## Ni2N in Pnnm
DFT-r2SCAN results
calculated band gap: 0.00 eV

## MoPt5 in C2/m, monoclinic
DFT-r2SCAN results
bulk modulus: 285 GPa